Calculated properties

Compound; Space group; Theory; Remark; Mixing energy relative to BiSbTe₃ and BiSbS₃ in the R3m structure [meV/atom]
BiSbTe₂S; Cm, No. 8; PBE+D3; doubtful: it includes the strain energy of another functional's geometry; 29.74